Calculations on Zn$_2$MgO$_3$ [Cmc2$_1$] (Cmc21 order with 33% unlike pairs) with PBEsol yield a total energy minus that of the Cmc21 configuration in which 56% of pairs are unlike of 2.839 meV atom⁻¹.